Cl GB diffusion in fcc Rh (along the Σ3(112)[1-10] STGB)
functional: RPBE
remark: the same calculation in r2SCAN missed its lab check
segregation energy relative to the most stable site in bulk Rh (negative = favourable): -1.03 eV